First-principles data

At the PBEsol level, W at the Nb position in IrNbTa2 (No. 225) (1 in 8) shows an energy of substitution of 0.43 eV.
According to MACE-MPA-0 (machine-learned potential), As substituting for Sn (site 1 of 2) in Ag11CuSn4 (Fmm2) (1 in 8) has an energy of substitution of 0.35 eV.